Ti2PdN (P63/mmc) by DFT (r2SCAN) => ρ_ph(300 K) along the most conductive axis 31.26 μΩ·cm
Ba₂AcN₂ (P3̄m1) by DFT (PBEsol) => ρ_ph(300 K) along the most conductive axis 76.01 μΩ·cm, ratio of the resistivity along the least conductive direction to that along the most conductive 6.41, resistivity due to phonon scattering at 77 K, calculated with Ziman's formula 14.77 μΩ·cm, phonon-limited temperature coefficient of resistivity α (300 K) 0.37 % per K, τ_Drude(300 K) 9.6 fs, ħω_p (PBEsol) 2.20 eV
La₆InGa (P4/mmm) by DFT (PBEsol) => ρ_ph(300 K) along the most conductive axis 125.39 μΩ·cm, ratio of the resistivity along the least conductive direction to that along the most conductive 1.12, resistivity due to phonon scattering at 77 K, calculated with Ziman's formula 31.15 μΩ·cm, phonon-limited temperature coefficient of resistivity α (300 K) 0.338 % per K, τ_Drude(300 K) 2.4 fs, ħω_p (PBEsol) 3.92 eV
Pd₂BeZn (P4/mmm) by DFT (PBEsol) => ρ_ph(300 K) along the most conductive axis 3.69 μΩ·cm, ratio of the resistivity along the least conductive direction to that along the most conductive 1.55, resistivity due to phonon scattering at 77 K, calculated with Ziman's formula 0.75 μΩ·cm, phonon-limited temperature coefficient of resistivity α (300 K) 0.38 % per K, τ_Drude(300 K) 19.0 fs, ħω_p (PBEsol) 7.30 eV
Li5Cd (P-62m) by DFT (r2SCAN) => ρ_ph(300 K) along the most conductive axis 12.92 μΩ·cm
Zr₂CTe₂ (R3̄m) by DFT (r2SCAN) => ρ_ph(300 K) along the most conductive axis 72.96 μΩ·cm, ratio of the resistivity along the least conductive direction to that along the most conductive 22.86, Ziman resistivity ρ_e-ph at T = 77 K (r²SCAN) 17.87 μΩ·cm, phonon-limited (1/ρ)(dρ/dT) at T = 300 K from r2SCAN 0.37 % per K, τ_Drude (300 K, r2SCAN) 3.8 fs, intraband plasma energy at the r2SCAN level 3.47 eV
ZrBe₂ (P6₃/mmc) by DFT (PBEsol) => ρ_ph(300 K) along the most conductive axis 37.93 μΩ·cm, ratio of the resistivity along the least conductive direction to that along the most conductive 1.73, resistivity due to phonon scattering at 77 K, calculated with Ziman's formula 4.82 μΩ·cm, phonon-limited temperature coefficient of resistivity α (300 K) 0.43 % per K, τ_Drude(300 K) 17.1 fs, ħω_p (PBEsol) 2.55 eV
NbGeSb (P4/nmm) by DFT (PBEsol) => ρ_ph(300 K) along the most conductive axis 31.78 μΩ·cm, ratio of the resistivity along the least conductive direction to that along the most conductive 1.40, resistivity due to phonon scattering at 77 K, calculated with Ziman's formula 4.74 μΩ·cm, phonon-limited temperature coefficient of resistivity α (300 K) 0.37 % per K, τ_Drude(300 K) 28.3 fs, ħω_p (PBEsol) 2.22 eV
CsLaHg₂Cd₂ (P3̄m1) by DFT (r2SCAN) => ρ_ph(300 K) along the most conductive axis 42.70 μΩ·cm, ratio of the resistivity along the least conductive direction to that along the most conductive 7.03, Ziman resistivity ρ_e-ph at T = 77 K (r²SCAN) 13.79 μΩ·cm, phonon-limited (1/ρ)(dρ/dT) at T = 300 K from r2SCAN 0.34 % per K, τ_Drude (300 K, r2SCAN) 6.8 fs, intraband plasma energy at the r2SCAN level 3.47 eV
K₂Cd₂SnSb (P4mm) by DFT (r2SCAN) => ρ_ph(300 K) along the most conductive axis 20.45 μΩ·cm, ratio of the resistivity along the least conductive direction to that along the most conductive 42.37, Ziman resistivity ρ_e-ph at T = 77 K (r²SCAN) 6.70 μΩ·cm, phonon-limited (1/ρ)(dρ/dT) at T = 300 K from r2SCAN 0.34 % per K, τ_Drude (300 K, r2SCAN) 16.3 fs, intraband plasma energy at the r2SCAN level 3.15 eV
YCoC2 (Amm2) by DFT (PBEsol) => ρ_ph(300 K) along the most conductive axis 40.65 μΩ·cm, ratio of the resistivity along the least conductive direction to that along the most conductive 1.49, resistivity of a square wire of width 8 nm at 300 K 62.4 μΩ·cm
RhTe2 (C2/m) by DFT (r2SCAN) => ρ_ph(300 K) along the most conductive axis 18.37 μΩ·cm, ratio of the resistivity along the least conductive direction to that along the most conductive 6.05, Ziman resistivity ρ_e-ph at T = 77 K (r²SCAN) 4.64 μΩ·cm, phonon-limited (1/ρ)(dρ/dT) at T = 300 K from r2SCAN 0.356 % per K, τ_Drude (300 K, r2SCAN) 32.9 fs, intraband plasma energy at the r2SCAN level 2.33 eV
Li3Pd4Pb (P4/mmm) by DFT (PBEsol) => ρ_ph(300 K) along the most conductive axis 5.52 μΩ·cm, ratio of the resistivity along the least conductive direction to that along the most conductive 1.73, resistivity due to phonon scattering at 77 K, calculated with Ziman's formula 1.47 μΩ·cm, phonon-limited temperature coefficient of resistivity α (300 K) 0.36 % per K, τ_Drude(300 K) 19.1 fs, ħω_p (PBEsol) 5.77 eV
La₂IrI (R3̄m) by DFT (r2SCAN) => ρ_ph(300 K) along the most conductive axis 53.32 μΩ·cm, ratio of the resistivity along the least conductive direction to that along the most conductive 15.68, Ziman resistivity ρ_e-ph at T = 77 K (r²SCAN) 17.24 μΩ·cm, phonon-limited (1/ρ)(dρ/dT) at T = 300 K from r2SCAN 0.34 % per K, τ_Drude (300 K, r2SCAN) 13.4 fs, intraband plasma energy at the r2SCAN level 2.17 eV
ThRuSb (P6̄2m) by DFT (PBEsol) => ρ_ph(300 K) along the most conductive axis 93.02 μΩ·cm, ratio of the resistivity along the least conductive direction to that along the most conductive 2.26, resistivity due to phonon scattering at 77 K, calculated with Ziman's formula 28.98 μΩ·cm, phonon-limited temperature coefficient of resistivity α (300 K) 0.35 % per K, τ_Drude(300 K) 7.2 fs, ħω_p (PBEsol) 2.14 eV
Li7Pd2 (P-3m1) by DFT (PBEsol) => ρ_ph(300 K) along the most conductive axis 12.09 μΩ·cm, ratio of the resistivity along the least conductive direction to that along the most conductive 1.20, resistivity due to phonon scattering at 77 K, calculated with Ziman's formula 2.09 μΩ·cm, phonon-limited temperature coefficient of resistivity α (300 K) 0.38 % per K, τ_Drude(300 K) 14.5 fs, ħω_p (PBEsol) 4.98 eV
Ti2TlC (P63/mmc) by DFT (r2SCAN) => ρ_ph(300 K) along the most conductive axis 8.95 μΩ·cm, ratio of the resistivity along the least conductive direction to that along the most conductive 5.23, Ziman resistivity ρ_e-ph at T = 77 K (r²SCAN) 1.22 μΩ·cm, phonon-limited (1/ρ)(dρ/dT) at T = 300 K from r2SCAN 0.422 % per K, τ_Drude (300 K, r2SCAN) 31.2 fs, intraband plasma energy at the r2SCAN level 3.58 eV
AcCuSb₂ (P4/nmm) by DFT (r2SCAN) => ρ_ph(300 K) along the most conductive axis 44.97 μΩ·cm, ratio of the resistivity along the least conductive direction to that along the most conductive 17.46, Ziman resistivity ρ_e-ph at T = 77 K (r²SCAN) 15.19 μΩ·cm, phonon-limited (1/ρ)(dρ/dT) at T = 300 K from r2SCAN 0.34 % per K, τ_Drude (300 K, r2SCAN) 3.2 fs, intraband plasma energy at the r2SCAN level 4.81 eV
Y₂MgSbPo₂ (P3̄m1) by DFT (PBEsol) => ρ_ph(300 K) along the most conductive axis 30.26 μΩ·cm, ratio of the resistivity along the least conductive direction to that along the most conductive 1.46, resistivity due to phonon scattering at 77 K, calculated with Ziman's formula 6.52 μΩ·cm, phonon-limited temperature coefficient of resistivity α (300 K) 0.35 % per K, τ_Drude(300 K) 18.1 fs, ħω_p (PBEsol) 2.83 eV
CaSnAs (P4/nmm) by DFT (PBEsol) => ρ_ph(300 K) along the most conductive axis 19.94 μΩ·cm, ratio of the resistivity along the least conductive direction to that along the most conductive 4.67, resistivity due to phonon scattering at 77 K, calculated with Ziman's formula 5.43 μΩ·cm, phonon-limited temperature coefficient of resistivity α (300 K) 0.35 % per K, τ_Drude(300 K) 9.7 fs, ħω_p (PBEsol) 4.32 eV
KRh₂As₂ (I4/mmm) by DFT (PBEsol) => ρ_ph(300 K) along the most conductive axis 17.87 μΩ·cm, ratio of the resistivity along the least conductive direction to that along the most conductive 4.97, resistivity due to phonon scattering at 77 K, calculated with Ziman's formula 4.06 μΩ·cm, phonon-limited temperature coefficient of resistivity α (300 K) 0.36 % per K, τ_Drude(300 K) 17.2 fs, ħω_p (PBEsol) 3.41 eV
Sc₂Ti₂ON₃ (R3̄m) by DFT (PBEsol) => ρ_ph(300 K) along the most conductive axis 18.77 μΩ·cm, ratio of the resistivity along the least conductive direction to that along the most conductive 1.70, resistivity of a square wire of width 8 nm at 300 K 27.2 μΩ·cm
LiCu2P2 (I4/mmm) by DFT (PBEsol) => ρ_ph(300 K) along the most conductive axis 8.35 μΩ·cm, ratio of the resistivity along the least conductive direction to that along the most conductive 1.30, resistivity due to phonon scattering at 77 K, calculated with Ziman's formula 1.37 μΩ·cm, phonon-limited temperature coefficient of resistivity α (300 K) 0.38 % per K, τ_Drude(300 K) 20.9 fs, ħω_p (PBEsol) 4.87 eV
EuGe2-type BaSi₂ by DFT (PBEsol) => ρ_ph(300 K) along the most conductive axis 22.78 μΩ·cm, ratio of the resistivity along the least conductive direction to that along the most conductive 1.78, resistivity due to phonon scattering at 77 K, calculated with Ziman's formula 3.58 μΩ·cm, phonon-limited temperature coefficient of resistivity α (300 K) 0.38 % per K, τ_Drude(300 K) 11.3 fs, ħω_p (PBEsol) 4.04 eV